Relaxed structures from a DFT study of CF2 adsorbed on bare Ru(10-10)

They can include metastable forms and reference structures, such as a clean host or a free molecule. Learned potentials proposed many of the starting structures, and made any amorphous part.

A slab (CF2Ru64), relaxed in r2SCAN+rVV10 with the first 32 atoms held:
67
Lattice="10.788 0 0 -5.394 8.5036 0 0 0 25" pbc="T T F"
Ru 0 1.063 5
Ru 2.697 1.063 5
Ru 5.394 1.063 5
Ru 8.091 1.063 5
Ru -2.697 5.315 5
Ru 0 5.315 5
Ru 2.697 5.315 5
Ru 5.394 5.315 5
Ru -1.349 3.189 5.779
Ru 1.349 3.189 5.779
Ru 4.045 3.189 5.779
Ru 6.743 3.189 5.779
Ru -4.045 7.441 5.779
Ru -1.349 7.441 5.779
Ru 1.349 7.441 5.779
Ru 4.045 7.441 5.779
Ru 1.349 1.063 7.336
Ru 4.045 1.063 7.336
Ru 6.743 1.063 7.336
Ru 9.44 1.063 7.336
Ru -1.349 5.315 7.336
Ru 1.349 5.315 7.336
Ru 4.045 5.315 7.336
Ru 6.743 5.315 7.336
Ru 0 3.189 8.114
Ru 2.697 3.189 8.114
Ru 5.394 3.189 8.114
Ru 8.091 3.189 8.114
Ru -2.697 7.441 8.114
Ru 0 7.441 8.114
Ru 2.697 7.441 8.114
Ru 5.394 7.441 8.114
Ru -0.002 1.07 9.698
Ru 2.699 1.07 9.698
Ru 5.399 1.06 9.701
Ru 8.086 1.06 9.703
Ru -2.696 5.318 9.704
Ru -0.002 5.302 9.707
Ru 2.699 5.302 9.709
Ru 5.394 5.317 9.703
Ru -1.371 3.189 10.428
Ru 4.068 3.189 10.428
Ru 1.349 3.188 10.489
Ru 6.743 3.193 10.469
Ru -4.045 7.446 10.468
Ru -1.35 7.445 10.475
Ru 1.348 7.439 10.467
Ru 4.047 7.444 10.475
Ru 1.349 1.058 12.009
Ru 4.047 1.091 12.014
Ru 6.743 1.07 12.013
Ru 9.438 1.09 12.014
Ru -1.345 5.295 12.018
Ru 1.348 5.336 12.008
Ru 4.042 5.295 12.018
Ru 6.742 5.317 12.017
Ru 5.412 3.196 12.699
Ru 8.073 3.196 12.699
Ru -2.691 7.447 12.677
Ru -0.008 7.432 12.676
Ru 2.705 7.431 12.677
Ru 5.388 7.447 12.677
Ru 0.042 3.162 12.774
Ru 2.655 3.162 12.775
C 1.348 3.572 14.328
F 1.35 4.761 14.976
F 1.347 2.642 15.315

A slab (CF2Ru64), relaxed in r2SCAN+rVV10 with the first 32 atoms held:
67
Lattice="10.788 0 0 -5.394 8.5036 0 0 0 25" pbc="T T F"
Ru 0 1.063 5
Ru 2.697 1.063 5
Ru 5.394 1.063 5
Ru 8.091 1.063 5
Ru -2.697 5.315 5
Ru 0 5.315 5
Ru 2.697 5.315 5
Ru 5.394 5.315 5
Ru -1.349 3.189 5.779
Ru 1.349 3.189 5.779
Ru 4.045 3.189 5.779
Ru 6.743 3.189 5.779
Ru -4.045 7.441 5.779
Ru -1.349 7.441 5.779
Ru 1.349 7.441 5.779
Ru 4.045 7.441 5.779
Ru 1.349 1.063 7.336
Ru 4.045 1.063 7.336
Ru 6.743 1.063 7.336
Ru 9.44 1.063 7.336
Ru -1.349 5.315 7.336
Ru 1.349 5.315 7.336
Ru 4.045 5.315 7.336
Ru 6.743 5.315 7.336
Ru 0 3.189 8.114
Ru 2.697 3.189 8.114
Ru 5.394 3.189 8.114
Ru 8.091 3.189 8.114
Ru -2.697 7.441 8.114
Ru 0 7.441 8.114
Ru 2.697 7.441 8.114
Ru 5.394 7.441 8.114
Ru 0.001 1.065 9.709
Ru 2.697 1.051 9.701
Ru 5.393 1.065 9.709
Ru 8.091 1.06 9.704
Ru -2.697 5.327 9.701
Ru -0.001 5.313 9.709
Ru 2.697 5.318 9.704
Ru 5.395 5.313 9.709
Ru -1.354 3.191 10.469
Ru 1.354 3.187 10.469
Ru 4.04 3.187 10.469
Ru 6.748 3.191 10.469
Ru -4.06 7.441 10.452
Ru -1.334 7.441 10.452
Ru 1.345 7.441 10.484
Ru 4.049 7.441 10.484
Ru 1.344 1.066 12.013
Ru 4.05 1.066 12.013
Ru 6.748 1.065 12.017
Ru 9.434 1.065 12.017
Ru -1.344 5.312 12.013
Ru 1.354 5.313 12.017
Ru 4.04 5.313 12.017
Ru 6.738 5.312 12.013
Ru 0 3.189 12.683
Ru 2.697 3.175 12.68
Ru 5.394 3.189 12.683
Ru 8.091 3.204 12.68
Ru 0.011 7.441 12.687
Ru 2.697 7.441 12.693
Ru 5.383 7.441 12.687
Ru -2.697 7.441 12.765
C -2.702 7.441 14.647
F -3.761 7.441 15.45
F -1.648 7.442 15.456

A slab (CF2Ru64), relaxed in r2SCAN+rVV10 with the first 32 atoms held:
67
Lattice="10.788 0 0 -5.394 8.5036 0 0 0 25" pbc="T T F"
Ru 0 1.063 5
Ru 2.697 1.063 5
Ru 5.394 1.063 5
Ru 8.091 1.063 5
Ru -2.697 5.315 5
Ru 0 5.315 5
Ru 2.697 5.315 5
Ru 5.394 5.315 5
Ru -1.349 3.189 5.779
Ru 1.349 3.189 5.779
Ru 4.045 3.189 5.779
Ru 6.743 3.189 5.779
Ru -4.045 7.441 5.779
Ru -1.349 7.441 5.779
Ru 1.349 7.441 5.779
Ru 4.045 7.441 5.779
Ru 1.349 1.063 7.336
Ru 4.045 1.063 7.336
Ru 6.743 1.063 7.336
Ru 9.44 1.063 7.336
Ru -1.349 5.315 7.336
Ru 1.349 5.315 7.336
Ru 4.045 5.315 7.336
Ru 6.743 5.315 7.336
Ru 0 3.189 8.114
Ru 2.697 3.189 8.114
Ru 5.394 3.189 8.114
Ru 8.091 3.189 8.114
Ru -2.697 7.441 8.114
Ru 0 7.441 8.114
Ru 2.697 7.441 8.114
Ru 5.394 7.441 8.114
Ru 0.003 1.057 9.702
Ru 2.694 1.063 9.703
Ru 5.394 1.062 9.698
Ru 8.092 1.059 9.695
Ru -2.695 5.309 9.701
Ru -0.001 5.319 9.708
Ru 2.7 5.325 9.71
Ru 5.391 5.312 9.697
Ru -1.341 3.192 10.447
Ru 4.035 3.182 10.445
Ru 1.348 3.187 10.475
Ru 6.741 3.189 10.485
Ru -4.042 7.434 10.483
Ru -1.351 7.444 10.48
Ru 1.344 7.445 10.469
Ru 4.05 7.445 10.479
Ru 1.341 1.031 12.016
Ru 6.754 1.034 12.011
Ru 4.031 1.065 12.014
Ru 9.451 1.089 11.99
Ru -1.322 5.318 12.009
Ru 1.357 5.339 12.019
Ru 4.017 5.292 11.985
Ru 6.733 5.34 12.032
Ru 0.014 3.19 12.679
Ru 2.679 3.19 12.678
Ru 5.429 3.153 12.723
Ru 8.048 3.163 12.726
Ru -2.651 7.438 12.711
Ru -0.018 7.452 12.697
Ru 2.731 7.454 12.737
Ru 5.341 7.45 12.752
C 6.729 4.314 13.76
F 4.038 7.409 14.398
F 6.728 4.713 15.021

A slab (CF2Ru64), relaxed in rev-vdW-DF2 with the first 32 atoms held:
67
Lattice="10.8452 0 0 -5.4226 8.5487 0 0 0 25.1325" pbc="T T F"
Ru 0 1.069 5.027
Ru 2.711 1.069 5.027
Ru 5.423 1.069 5.027
Ru 8.134 1.069 5.027
Ru -2.711 5.343 5.027
Ru 0 5.343 5.027
Ru 2.711 5.343 5.027
Ru 5.423 5.343 5.027
Ru -1.356 3.206 5.81
Ru 1.356 3.206 5.81
Ru 4.066 3.206 5.81
Ru 6.779 3.206 5.81
Ru -4.066 7.48 5.81
Ru -1.356 7.48 5.81
Ru 1.356 7.48 5.81
Ru 4.066 7.48 5.81
Ru 1.356 1.069 7.375
Ru 4.066 1.069 7.375
Ru 6.779 1.069 7.375
Ru 9.49 1.069 7.375
Ru -1.356 5.343 7.375
Ru 1.356 5.343 7.375
Ru 4.066 5.343 7.375
Ru 6.779 5.343 7.375
Ru 0 3.206 8.157
Ru 2.711 3.206 8.157
Ru 5.423 3.206 8.157
Ru 8.134 3.206 8.157
Ru -2.711 7.48 8.157
Ru 0 7.48 8.157
Ru 2.711 7.48 8.157
Ru 5.423 7.48 8.157
Ru 0.002 1.073 9.747
Ru 8.13 1.072 9.739
Ru -2.709 5.341 9.744
Ru 0.002 5.342 9.747
Ru 2.716 5.345 9.749
Ru 5.424 5.342 9.748
Ru 2.709 1.07 9.752
Ru 5.425 1.069 9.753
Ru -1.357 3.195 10.535
Ru 1.358 3.211 10.507
Ru 4.07 3.206 10.522
Ru 6.778 3.201 10.53
Ru -4.068 7.479 10.515
Ru -1.351 7.476 10.517
Ru 1.364 7.479 10.523
Ru 4.065 7.499 10.542
Ru 1.393 1.065 12.055
Ru 4.075 1.066 12.073
Ru 6.781 1.061 12.074
Ru 9.497 1.074 12.134
Ru -1.345 5.346 12.067
Ru 1.361 5.332 12.07
Ru 6.778 5.341 12.064
Ru 4.068 5.355 12.074
Ru -2.702 7.478 12.748
Ru 0.002 7.472 12.747
Ru -0.016 3.227 12.802
Ru 2.725 3.209 12.753
Ru 5.397 3.208 12.753
Ru 8.087 3.252 12.777
Ru 2.696 7.469 12.772
Ru 5.452 7.462 12.768
C -0.847 1.773 14.013
F 8.917 2.29 14.825
F -0.143 1.045 14.929

A slab (CF2Ru64), relaxed in vdW-DF2 with the first 32 atoms held:
67
Lattice="11.1785 0 0 -5.5893 8.8114 0 0 0 25.905" pbc="T T F"
Ru 0 1.101 5.181
Ru 2.795 1.101 5.181
Ru 5.589 1.101 5.181
Ru 8.384 1.101 5.181
Ru -2.795 5.507 5.181
Ru 0 5.507 5.181
Ru 2.795 5.507 5.181
Ru 5.589 5.507 5.181
Ru -1.398 3.304 5.988
Ru 1.398 3.304 5.988
Ru 4.191 3.304 5.988
Ru 6.987 3.304 5.988
Ru -4.191 7.71 5.988
Ru -1.398 7.71 5.988
Ru 1.398 7.71 5.988
Ru 4.191 7.71 5.988
Ru 1.398 1.101 7.602
Ru 4.191 1.101 7.602
Ru 6.987 1.101 7.602
Ru 9.782 1.101 7.602
Ru -1.398 5.507 7.602
Ru 1.398 5.507 7.602
Ru 4.191 5.507 7.602
Ru 6.987 5.507 7.602
Ru 0 3.304 8.408
Ru 2.795 3.304 8.408
Ru 5.589 3.304 8.408
Ru 8.384 3.304 8.408
Ru -2.795 7.71 8.408
Ru 0 7.71 8.408
Ru 2.795 7.71 8.408
Ru 5.589 7.71 8.408
Ru 0.001 1.107 10.048
Ru 8.382 1.105 10.04
Ru -2.79 5.505 10.043
Ru 0.001 5.504 10.049
Ru 2.801 5.512 10.05
Ru 5.589 5.506 10.047
Ru 2.792 1.103 10.052
Ru 5.593 1.102 10.054
Ru 1.401 3.311 10.826
Ru 4.194 3.305 10.842
Ru -4.192 7.708 10.833
Ru -1.391 7.705 10.838
Ru 1.408 7.71 10.845
Ru -1.399 3.289 10.863
Ru 6.985 3.3 10.852
Ru 4.19 7.737 10.869
Ru 1.446 1.095 12.425
Ru -1.383 5.51 12.446
Ru 1.403 5.492 12.449
Ru 6.985 5.507 12.439
Ru 4.204 1.098 12.452
Ru 6.994 1.093 12.454
Ru 9.792 1.109 12.543
Ru 4.191 5.523 12.452
Ru 2.807 3.308 13.143
Ru 5.559 3.304 13.14
Ru -2.784 7.709 13.137
Ru 0.003 7.702 13.137
Ru -0.014 3.328 13.204
Ru 8.311 3.37 13.166
Ru 2.778 7.698 13.166
Ru 5.626 7.68 13.16
C -0.859 1.855 14.446
F 9.225 2.373 15.284
F -0.128 1.122 15.37

A slab (CF2Ru64), relaxed in rev-vdW-DF2 with the first 32 atoms held:
67
Lattice="10.8452 0 0 -5.4226 8.5487 0 0 0 25.1325" pbc="T T F"
Ru 0 1.069 5.027
Ru 2.711 1.069 5.027
Ru 5.423 1.069 5.027
Ru 8.134 1.069 5.027
Ru -2.711 5.343 5.027
Ru 0 5.343 5.027
Ru 2.711 5.343 5.027
Ru 5.423 5.343 5.027
Ru -1.356 3.206 5.81
Ru 1.356 3.206 5.81
Ru 4.066 3.206 5.81
Ru 6.779 3.206 5.81
Ru -4.066 7.48 5.81
Ru -1.356 7.48 5.81
Ru 1.356 7.48 5.81
Ru 4.066 7.48 5.81
Ru 1.356 1.069 7.375
Ru 4.066 1.069 7.375
Ru 6.779 1.069 7.375
Ru 9.49 1.069 7.375
Ru -1.356 5.343 7.375
Ru 1.356 5.343 7.375
Ru 4.066 5.343 7.375
Ru 6.779 5.343 7.375
Ru 0 3.206 8.157
Ru 2.711 3.206 8.157
Ru 5.423 3.206 8.157
Ru 8.134 3.206 8.157
Ru -2.711 7.48 8.157
Ru 0 7.48 8.157
Ru 2.711 7.48 8.157
Ru 5.423 7.48 8.157
Ru 0.003 1.064 9.748
Ru 2.709 1.068 9.75
Ru 5.424 1.067 9.746
Ru 8.134 1.066 9.742
Ru -2.709 5.339 9.749
Ru 5.42 5.34 9.745
Ru -0.001 5.347 9.755
Ru 2.714 5.352 9.755
Ru -1.349 3.21 10.499
Ru 1.355 3.204 10.525
Ru 4.058 3.199 10.497
Ru 6.778 3.207 10.533
Ru -4.066 7.476 10.536
Ru -1.358 7.485 10.53
Ru 1.353 7.484 10.522
Ru 4.071 7.484 10.529
Ru 9.501 1.095 12.048
Ru 4.04 5.32 12.044
Ru 1.35 1.04 12.075
Ru 6.789 1.041 12.069
Ru 4.055 1.071 12.073
Ru -1.33 5.346 12.069
Ru 1.364 5.366 12.077
Ru 6.77 5.369 12.093
Ru 0.014 3.205 12.743
Ru 2.696 3.206 12.744
Ru 5.457 3.17 12.787
Ru 8.095 3.18 12.79
Ru -2.665 7.479 12.776
Ru -0.02 7.489 12.762
Ru 2.743 7.492 12.799
Ru 5.37 7.489 12.812
C 6.766 4.331 13.826
F 4.06 7.456 14.472
F 6.765 4.728 15.099

A slab (CF2Ru64), relaxed in vdW-DF2 with the first 32 atoms held:
67
Lattice="11.1785 0 0 -5.5893 8.8114 0 0 0 25.905" pbc="T T F"
Ru 0 1.101 5.181
Ru 2.795 1.101 5.181
Ru 5.589 1.101 5.181
Ru 8.384 1.101 5.181
Ru -2.795 5.507 5.181
Ru 0 5.507 5.181
Ru 2.795 5.507 5.181
Ru 5.589 5.507 5.181
Ru -1.398 3.304 5.988
Ru 1.398 3.304 5.988
Ru 4.191 3.304 5.988
Ru 6.987 3.304 5.988
Ru -4.191 7.71 5.988
Ru -1.398 7.71 5.988
Ru 1.398 7.71 5.988
Ru 4.191 7.71 5.988
Ru 1.398 1.101 7.602
Ru 4.191 1.101 7.602
Ru 6.987 1.101 7.602
Ru 9.782 1.101 7.602
Ru -1.398 5.507 7.602
Ru 1.398 5.507 7.602
Ru 4.191 5.507 7.602
Ru 6.987 5.507 7.602
Ru 0 3.304 8.408
Ru 2.795 3.304 8.408
Ru 5.589 3.304 8.408
Ru 8.384 3.304 8.408
Ru -2.795 7.71 8.408
Ru 0 7.71 8.408
Ru 2.795 7.71 8.408
Ru 5.589 7.71 8.408
Ru 0.003 1.095 10.049
Ru 2.791 1.099 10.049
Ru 5.592 1.1 10.045
Ru 8.384 1.099 10.042
Ru 5.588 5.504 10.047
Ru -2.794 5.504 10.051
Ru 0 5.513 10.054
Ru 2.798 5.517 10.055
Ru -1.388 3.309 10.815
Ru 1.397 3.302 10.847
Ru 4.182 3.296 10.812
Ru -1.4 7.716 10.849
Ru 1.396 7.714 10.844
Ru 4.196 7.715 10.85
Ru 6.987 3.308 10.858
Ru -4.193 7.702 10.861
Ru 6.999 1.069 12.446
Ru 9.794 1.132 12.421
Ru -1.365 5.512 12.443
Ru 4.16 5.481 12.413
Ru 1.392 1.065 12.454
Ru 4.178 1.104 12.453
Ru 1.406 5.534 12.456
Ru 6.978 5.534 12.486
Ru 0.014 3.303 13.129
Ru 2.781 3.305 13.13
Ru 5.623 3.263 13.182
Ru 8.348 3.276 13.184
Ru -2.744 7.707 13.167
Ru -0.021 7.721 13.152
Ru 2.816 7.724 13.199
Ru 5.545 7.722 13.213
C 6.975 4.423 14.224
F 4.182 7.688 14.9
F 6.973 4.815 15.524
